First-principles data

Formula, Space group, Case, Theory, Remark, Result, experimental value
GaAlNP, "R3m, No. 160", -, PET-OMAD-S (machine-learned potential), without LO-TO splitting, top zone-centre optical mode 665 1/cm, -
In3GaS4, -, "2D form, -0.5% biaxial strain in its plane", HSE03, -, calculated bandgap energy 2.74 eV, -
B2 FeCo, -, -, DFT (LDA), -, average DOS within approximately ±0.2 eV of the Fermi level 0.865 states/eV per atom; average band velocity magnitude at EF 3.300 10⁵ m/s; electron spin polarization in an energy window around EF -63.21 %; maximum local spin moment 2.585 μ_B, "ordered moment = 3 μB (B2, for Fe, ordered alloy, approximate value, polarised neutron diffraction)"
Ti2NbWCo8, "Pmm2, No. 25", -, DFT-PBEsol, -, atomic volume 11.8 Å³/atom, -
FeSn2, "Fmmm, No. 69", -, RPBE, -, calculated bandgap energy 0.00 eV, -
smithsonite (ZnCO3), -, -, HSE06@PBE, -, calculated minimum direct band gap 6.581 eV, -
LaPb2TaO6, C2/m, +1.2% biaxial strain in the (001) plane, DFT-r2SCAN, -, average electron effective mass 0.37 m0, -
NbTi3O8, "C222, No. 21", -, DFT-PBE, -, maximum local spin moment 0.106 μ_B, -
Sn3GeSi2N8, "Pm, No. 6", -1% biaxial strain in the (100) plane, HSE06@PBE, -, calculated bandgap energy 2.31 eV, -
GeSiO4, "Cmmm, No. 65", +1% uniaxial strain along [001], PET-OMat-S (machine-learned potential), without LO-TO splitting, top zone-centre optical mode 836 1/cm, -
GeHf2O6, "C222, No. 21", at 2 GPa, SevenNet-0 (machine-learned potential), -, atomic volume 21.6 Å³/atom, -
Ag2CuAl2, Immm, +1% biaxial strain in the (001) plane, DFT-PBE, -, cell parameter a 3.011 angstrom; lattice parameter b 3.963 angstrom; c-axis length 13.50 angstrom; ρ 6.870 g/cm^3; mean nearest-neighbor separation 2.661 angstrom; shortest Al nearest-neighbour distance 2.602 angstrom, -
LiBGeO4, "I-4, No. 82", -1.2% biaxial strain in the (001) plane, DFT-PBEsol, -, average electron effective mass 0.58 m0, -
α-Si3N4, P31c, -1% biaxial strain in the (0001) plane, DFT-PBE, -, E_strain 3.184 meV per atom; mean in-plane stress σ∥ (positive = tensile) -4.758 GPa, -
TiSO5, "Pnma, No. 62", "+1.6% biaxial strain in the (100) plane, other dimensions held", PET-OMAD-S (machine-learned potential), -, E_strain 4.517 meV per atom; mean in-plane stress σ∥ (positive = tensile) 3.191 GPa, -
periclase (MgO), -, -, GW (G0W0 from LDA), -, calculated bandgap energy 7.51 eV, band gap = 8.0 eV (NaCl type)